Calculated properties

TiW3N4 (titanium tungsten nitride) in Pm-3m was studied in PBEsol+DMFT at 600 K with a fixed double counting, paramagnetic, where its paramagnet's gap by DMFT equals 0.0 eV, its mass enhancement by DMFT equals 1.03, its electronic heat capacity coefficient γ by DMFT, per formula unit equals 12.2 mJ/(mol K²), its largest instantaneous local moment along one axis by DMFT equals 1.49 μB and its paramagnet's largest lasting local moment along one axis by DMFT equals 0.11 μB.
La2Co4Cu5Ag intermetallic in C2/m was studied in PBEsol+DMFT at 600 K with a fixed double counting, paramagnetic, where its paramagnet's gap by DMFT equals 0.0 eV, its mass enhancement by DMFT equals 1.94, its electronic heat capacity coefficient γ by DMFT, per formula unit equals 78.8 mJ/(mol K²), its largest instantaneous local moment along one axis by DMFT equals 1.61 μB and its paramagnet's largest lasting local moment along one axis by DMFT equals 0.82 μB.
Nb2Mn intermetallic in Cmmm (double counting: fixed, bands: r2scan, kelvin: 600) was studied in r²SCAN+DMFT at 600 K with a fixed double counting, paramagnetic, where its paramagnet's gap by DMFT equals 0.0 eV, its paramagnet's largest lasting local moment along one axis by DMFT equals 1.05 μB and its largest instantaneous local moment along one axis by DMFT equals 2.36 μB.
ZrNb3Mn4Sb4 (zirconium niobium manganese antimonide) in P-43m (double counting: fixed, bands: r2scan, kelvin: 600) was studied in r²SCAN+DMFT at 600 K with a fixed double counting, paramagnetic, where its paramagnet's gap by DMFT equals 0.0 eV, its paramagnet's largest lasting local moment along one axis by DMFT equals 1.19 μB and its largest instantaneous local moment along one axis by DMFT equals 2.15 μB.
Within r²SCAN+DMFT at 600 K with a fixed double counting, paramagnetic, Co2Zn3 in I4/mmm (double counting: fixed, bands: r2scan, kelvin: 600) is found to have a paramagnet's gap by DMFT of 0.0 eV, a paramagnet's largest lasting local moment along one axis by DMFT of 0.26 μB and a largest instantaneous local moment along one axis by DMFT of 1.32 μB.
Ru2O5 (ruthenium oxide) in Pnma (double counting: following, bands: r2scan, kelvin: 600) was studied in r²SCAN+DMFT at 600 K, paramagnetic, where its paramagnet's gap by DMFT equals 0.0 eV.
Within r²SCAN+DMFT at 600 K with a fixed double counting, paramagnetic, TiMo6Te6 in C2/m (double counting: fixed, bands: r2scan, kelvin: 600) is found to have a paramagnet's gap by DMFT of 0.0 eV, a paramagnet's largest lasting local moment along one axis by DMFT of 1.35 μB and a largest instantaneous local moment along one axis by DMFT of 1.85 μB.
Within r²SCAN+DMFT at 600 K with a fixed double counting, paramagnetic, Ti3Mo2Mn4Al3C6 in Cmcm (double counting: fixed, bands: r2scan, kelvin: 600) is found to have a paramagnet's gap by DMFT of 0.0 eV, a mass enhancement by DMFT of 1.37, an electronic heat capacity coefficient γ by DMFT, per formula unit of 26.2 mJ/(mol K²), a paramagnet's largest lasting local moment along one axis by DMFT of 0.40 μB and a largest instantaneous local moment along one axis by DMFT of 1.94 μB.